PW91 run on TaNbAsP(010) surface in Imm2, film thickness 5.1 Å finished: N(E) within ~0.2 eV of EF = 0.970 states/eV per atom